DFT results

With HSE, we obtain for Ti6MoFe (Pm-3) a density of states within about 0.4 eV of the Fermi level of 1.329 states/eV per atom.
Calculations on IrSn2 (Fm-3m) with AM05 yield a density of states within about 0.4 eV of the Fermi level of 0.442 states/eV per atom.